DFT results

compound & space group & system & method & remark & result \\
\hline
ferroelectric lithium tantalate & - & Au at an interstitial site & HSE06 hybrid DFT & a lower state may be missing; spin-orbit coupling matters here, and is left out; a less sure level; less sure for a partly filled d or f shell; an unsure finite-size correction; a charge may not be stable; the host's gap is unsure; the guest may have taken a host atom's site; this method missed its lab check & transition level above valence band (+5/+4) 1.75 eV; transition level below conduction band (+5/+4) 3.67 eV \\
Co & Fm-3m & solute Cu on the (111) surface, unreconstructed, with the B step (close-packed, with a triangular microfacet), on the vicinal (332) surface with terraces 11.3 Å wide, one Cu per 7.3 Å of step, with Cu as an adatom on the terrace, in an fcc hollow & DFT (PBEsol) & not checked against measurements; on a coarse k-mesh & energy above its best site as an adatom on the terrace 0.03 eV \\
the reaction SiH(CH3)3* → SiH(CH3)2* + CH3* on Mo(110) precovered with 5.3 I per nm² & - & 1.12 nm² cell & harmonic transition-state theory on r²SCAN+rVV10//rev-vdW-DF2 & the same calculation in rev-vdW-DF2 missed its lab check on clean surfaces' barriers; the barrier may be too high, as the path starts above the reactants' lowest state; the layer rearranges into a higher form than its reference, and a lower one may exist; only an estimate, as no saddle converged; may be too fast, as any rise to the separated fragments isn't counted & log10 of the forward rate constant in s⁻¹ (200 °C) -0.6; log10 of the forward rate constant in s⁻¹ (300 °C) 1.1; log10 of the forward rate constant in s⁻¹ (400 °C) 2.4; log10 of the reaction probability per collision from the gas (300 °C, if the layer doesn't block it) -11.8 \\
CH3CH2OH adsorbed on Ru(0001) precovered with 1.9 (MeCp) per nm² & - & 1.59 nm² cell & r²SCAN+rVV10//rev-vdW-DF2 & the same calculation in rev-vdW-DF2 missed its lab check on clean surfaces & adsorption energy (negative if bound) -0.90 eV \\
amorphous In-Zn-O with In:Zn = 1:3 & - & Zn atom (bonded to 3 O; to 4 O without the defect; 2.30 Å from the defect) at an O vacancy (charge +2; the missing O was bonded to 1 In and 4 Zn; nearest metals Zn at 2.0 Å, Zn at 2.1 Å, Zn at 2.3 Å, In at 2.4 Å and Zn at 3.0 Å) & LAK on r²SCAN geometries & such values missed their lab check; a learned potential made the glass; includes a lasting rearrangement of the glass & quadrupole coupling C_Q of ⁶⁷Zn 50.6 MHz \\
O_i point defect near the interface of a-HfO$_{2}$ on a-Al$_{2}$O$_{3}$ & - & d = 4.4 Å from interface 2 into a-HfO$_{2}$, first shell: 1 Hf / 2 O (charge +2), 3 Hf (charge -2) & HSE06 hybrid DFT & one site in one model; a metastable level; the glass itself may hold the carrier; not converged with the cell's size; this method missed its lab check & transition level above valence band of amorphous HfO2 (-1/-2) 0.64 eV; transition level below conduction band of amorphous HfO2 (-1/-2) 4.92 eV; transition level above valence band of amorphous Al2O3 (-1/-2) 0.38 eV; transition level below conduction band of amorphous Al2O3 (-1/-2) 5.06 eV \\
reaction Zr(cyclo[CCHCHCHCH])CpCl2* → ZrCpCl2* + cyclo[CCHCHCHCH]* on Si-terminated ZrSi2(021) (axes c < a < b) & - & - & harmonic transition-state theory on r²SCAN+rVV10//rev-vdW-DF2 & the same calculation in rev-vdW-DF2 missed its lab check on barriers; the saddle has no imaginary mode on a rigid slab; the barrier may be too low, as DFT didn't follow the whole path; DFT didn't follow the whole path & log10 of the forward rate constant in s⁻¹ (200 °C) -3.2; log10 of the forward rate constant in s⁻¹ (300 °C) -0.4; log10 of the forward rate constant in s⁻¹ (400 °C) 1.7; log10 of the backward rate constant in s⁻¹ (300 °C, per site at unit coverages) -3.8 \\
hydroxylated α-Al2O3(0001), with 15.3 bridging OH per nm² & - & Ta atom (in Cl3Ta; bonded to 3 Cl, and to 3 O of the surface) of the adsorbed product of the step O-H* + O-TaCl4* → (O)2TaCl3* + HCl (earlier: TaCl5 binds at O-H and loses Cl as HCl), coverage 0.73 per nm² & r²SCAN on r²SCAN+rVV10 geometries & the product may have lower forms & Bader charge of Ta (ground state) 2.74 e; Bader charge of Ta (with the core hole, counting its charge) 2.51 e; adsorbate's gain of Bader electrons with the core hole (which overstates the charge transfer) 0.60 \\
Ge_Al at the (211) twin boundary in θ-CuAl$_{2}$ & - & area per solute atom of 0.74 nm² & DFT (PBEsol) & not checked against measurements & segregation energy from a substitutional site in bulk CuAl2 (negative if bound) (most stable site) 0.00 eV \\
iron-doped wurtzite AlN (4.17% of cation sites) & - & zero stress, single Al$_{46}$Fe$_{2}$N$_{48}$ SQS, lowest-energy unconstrained switching path found, 48 f.u. reversed & HSE06 on r²SCAN+rVV10 geometries & not checked against measurements & switching barrier 89.8 meV per formula unit \\
La-doped polar orthorhombic ZrO$_{2}$ (Pca2₁) with La on 6.25% of cation sites and charge-compensating vacancies on 1.56% of O sites & - & Zr$_{30}$La$_{2}$O$_{63}$ SQS supercell, one configuration, matched to the polar phase's (111) plane at +1% biaxial strain, own lowest-energy orientation & r2SCAN meta-GGA & not checked against measurements & shortest edge of the pseudocubic cell 5.120 Å; middle edge of the pseudocubic cell 5.161 Å; longest edge of the pseudocubic cell 5.337 Å \\
amorphous Ga-Zn-O with Ga:Zn = 2:1 & - & O atom (bonded to 2 Ga and 2 Zn; 3.09 Å from the defect) at interstitial H (charge +1; as a hydroxyl; nearest metals Ga at 2.4 Å, Zn at 2.5 Å, Ga at 2.5 Å, Ga at 2.6 Å and Zn at 3.3 Å) & r2SCAN meta-GGA & not checked against measurements; a learned potential made the glass; without the cell's charged background, about 0.2 eV higher per unit of positive charge; with the core hole its sign may differ & initial-state O 1s binding-energy shift (relative to its element's mean in the defect-free film) 0.46 eV; initial-state O 1s binding-energy shift (relative to the same atom without the defect) 0.13 eV \\
β-silicon nitride & - & Tc substituting for Si, total magnetic moment 2 μB for q = -3 and 3 μB for q = -4, metastable configuration at q = -3 & r2SCAN meta-GGA & one charge is never the lowest (negative U); an unsure charge correction; such values missed their lab check & relaxation energy (charge -3, from the geometry of charge -4) 1.24 eV; relaxation energy (charge -4, from the geometry of charge -3) 1.07 eV \\
a-HfO$_{2}$/a-In$_{3}$GaZn$_{2}$O$_{8}$ stack & - & Hf atom (bonded to 5 O at 1.99 to 2.18 Å and 1 Zn at 3.06 Å; 2.0 Å from the defect's centre; at the interface) at an O vacancy (charge 0; 0.1 Å into the amorphous HfO2 from the interface) in a stack & HSE06 ΔSCF & atoms' shifts narrowly missed their lab check; one small model of the interface; the frozen core made Hf's shifts 21% too large in test molecules & core-level Hf 4f binding-energy shift (relative to the mean line inside the amorphous HfO2 without the defect) -0.41 eV \\
the reaction Ta(CH3)NCl2* → Ta(CH3)Cl2* + N* on N-terminated ε-TaN(10-11) & - & - & optB88-vdW//rev-vdW-DF2 & the same calculation in rev-vdW-DF2 missed its lab check; the saddle has no imaginary mode on a rigid slab & activation barrier from the adsorbed reactant 1.19 eV \\
Sb-site-doped GaSb (F-43m) with 5.5×10²⁰ Si atoms per cm³ (3.12% of that sublattice) & - & periodically arranged neutral impurities, cell dimensions from r2SCAN+rVV10 for the undoped crystal, no spin-orbit interaction & TASK on r²SCAN geometries & not checked against measurements & shift of the valence band edge on doping (aligned at the host's cores) 0.051 eV; spectral weight kept by the valence band edge 100 %; share of the valence band edge on Si 1.3 %; shift of the conduction band edge on doping (aligned at the host's cores) 0.063 eV; spectral weight kept by the conduction band edge 99 %; share of the conduction band edge on Si 1.0 % \\
amorphous Ga-Zn-O with Ga:Zn = 1:5 & - & Zn atom (bonded to 4 O and 1 H; to 4 O without the defect; 2.04 Å from the defect) at an O vacancy holding two H (charge 0; as two H on metals; the missing O was bonded to 1 Ga and 3 Zn; nearest metals Zn at 1.6 Å, Ga at 2.0 Å, Zn at 2.2 Å, Zn at 2.3 Å and Ga at 3.3 Å) & HSE06 on r²SCAN geometries & such values missed their lab check; a learned potential made the glass & quadrupole coupling C_Q of ⁶⁷Zn 23.6 MHz \\
Cl-passivated Ge(001)-(2×1) & - & reaction PH3(g) + Cl* → PH2* + HCl(g) (exchange with a surface group; the two bonds swap partners) at a surface Sn atom next to Ge, lateral cell area of 2.56 nm² & rev-vdW-DF2//r²SCAN+rVV10 & not checked against measurements & activation barrier (from the adsorbed state) 0.72 eV; transition-state energy (relative to the separated reactants) 0.48 eV; reverse barrier (from the adsorbed products) 0.38 eV; overall barrier (largest rise from any state to a later one, desorption included) 0.72 eV \\
oxygen interstitial near the interface between orthorhombic Hf$_{0.5}$Zr$_{0.5}$O$_{2}$(100) and amorphous SiO$_{2}$ & - & 3.0 Å into the orthorhombic Hf0.5Zr0.5O2 from interface 2, bonded to 1 Hf + 2 Zr at charge +1, bonded to 1 Hf + 2 Zr at charge -2 & HISS & one site in one model; includes a wider rearrangement of the stack; the defect moves or rebonds away from this site; its depth differs with its charge; the same calculation in HSE06 missed its lab check & effective correlation energy U (charge 0) 1.85 eV \\
a single Mg adatom at a close-packed step of Pt(100) & - & - & transition-state theory on RPBE with r²SCAN+rVV10's prefactor & the same calculation in r2SCAN+rVV10 missed its lab check on barriers & rate per path of hopping along the step's foot (25 °C) 310000 s⁻¹; rate per path of hopping along the step's foot (100 °C) 8.9e+06 s⁻¹; rate per path of hopping along the step's foot (250 °C) 4.2e+08 s⁻¹; rate per path of hopping along the step's foot (400 °C) 3.5e+09 s⁻¹ \\
conversion of Sc(OH)$_{2}$(NHScF$_{2}$(H$_{2}$O))(H$_{2}$O) into Sc(OH)$_{2}$(NH$_{2}$)(H$_{2}$O) and ScF$_{2}$(OH)(H$_{2}$O) by reaction with H$_{2}$O in water & - & 1 mol dm⁻³ in pure water, undissociated forms, no explicit solvent & LC-ωPBE-D3(BJ)/SMD//B3LYP-D4 & checked against only a few measurements & Gibbs energy of reaction at 25 °C -48.1 kJ/mol \\
IGZO (InGaZnO$_{4}$) & P2/m, No. 10 & N substituting for O paired with Sn substituting for In, cation-ordered cell, In site with 6 O neighbours (mean In–O 2.19 Å), O site with 1 Ga + 3 In neighbours (mean 2.15 Å), total moment 1 μB at q = +3 and 2 μB at q = +2, metastable configuration at q = +2 & HSE06 + one-dimensional multiphonon theory & it has rearranged away from the named sites; one charge is never the lowest (negative U); the pair isn't bound at some charges; one vibration describes it poorly; from an extrapolated curve; near or past the s-wave limit, so it only shows fast capture; such values missed their lab check badly, and real capture can be far faster & direct multiphonon capture cross-section at 450 K (electron capture at charge +3) 1.8e-13 cm² \\
the gas-phase protolysis SiBr2(NH2)2 + NH3 → SiBr(NH2)3 + HBr & - & - & ωB97X-D3(BJ) & - & Si-Br distance (reacting bond in the first reactant) 2.22 Å; Si-Br Mayer bond order (reacting bond in the first reactant) 1.13; Hirshfeld charge on the Si in the first reactant 0.38 e; H-N distance (reacting bond in the second reactant) 1.01 Å; H-N Mayer bond order (reacting bond in the second reactant) 1.00 \\
OH/GaN(10$\bar{1}$0)-(NH$_{2}$,H) with one NH$_{2}$ on every top Ga and one H on every top N & - & coverage 1.01 per nm², reacted: its O on 1 Ga, H2N came loose from the slab, and in the surface 1 Ga-N bond opened & rev-vdW-DF2//r²SCAN+rVV10 & not checked against measurements; other products may be lower & reactive adsorption energy from the gas (negative if exothermic) -1.39 eV \\